DFT results

| compound | case | functional | remark | charge state stable throughout the band gap of amorphous InGaZn4O7 [e] |
|---|---|---|---|---|
| O vacancy near the amorphous Al2O3/amorphous InGaZn4O7 interface | 1.9 Å into the amorphous Al2O3 from interface 1 | TASK | one site in one model; shallow levels aren't counted; a lower structure may be missing | 2 |
| near-interfacial H_i defect in an a-HfO2/a-InGaZn4O7 stack | 1.6 Å into the amorphous InGaZn4O7 from interface 2, bonded to 1 O at charge +1, bonded to 1 Hf + 2 Zn at charge -1 | HISS | one site in one model; shallow levels aren't counted | 1 |